* orthorhombic TaMo3B2C2 (Amm2, no. 38): r²SCAN resistivity–mean free path product along the worst axis 33.4 ×10⁻¹⁶ Ω m²
* trigonal Am2O2Se (P-3m1, no. 164): r²SCAN resistivity–mean free path product along the worst axis 46.6 ×10⁻¹⁶ Ω m², spin polarisation of the current 100 %
* Zr2Rh2Ga (Immm): r²SCAN resistivity–mean free path product along the worst axis 19.2 ×10⁻¹⁶ Ω m²
* Ir4PdB4 (P-1): r²SCAN resistivity–mean free path product along the worst axis 31.7 ×10⁻¹⁶ Ω m²
* monoclinic PtAu8Zn2 (C2/m, no. 12): r²SCAN resistivity–mean free path product along the worst axis 11.0 ×10⁻¹⁶ Ω m²
* tetragonal AcRuIrGe2 (I-4m2, no. 119): r²SCAN resistivity–mean free path product along the worst axis 26.7 ×10⁻¹⁶ Ω m²
* orthorhombic La6AgGa5 (Immm, no. 71): r²SCAN resistivity–mean free path product along the worst axis 36.4 ×10⁻¹⁶ Ω m²
* rhombohedral FePd12Cu6 (R-3, no. 148): r²SCAN resistivity–mean free path product along the worst axis 22.7 ×10⁻¹⁶ Ω m², spin polarisation of the current 53 %
* hexagonal ZrNb2AlB8 (P6/mmm, no. 191): r²SCAN resistivity–mean free path product along the worst axis 17.5 ×10⁻¹⁶ Ω m²
* rhombohedral Ba4O3 (R-3m, no. 166): r2SCAN+rVV10 resistivity–mean free path product along the worst axis 64.0 ×10⁻¹⁶ Ω m²
* orthorhombic Ti6FeIn2 (Amm2, no. 38): r²SCAN resistivity–mean free path product along the worst axis 65.9 ×10⁻¹⁶ Ω m²
* tetragonal Er2Ni2Sn (P4/mbm, no. 127): r²SCAN resistivity–mean free path product along the worst axis 19.8 ×10⁻¹⁶ Ω m²